DFT results

1. RbLiGa2S4 (I-4): PBEsol average volume per atom 23 Å^3/atom
2. Al2In2AsSb3 (P3m1, No. 156): r2SCAN enthalpy of formation -0.3 eV atom⁻¹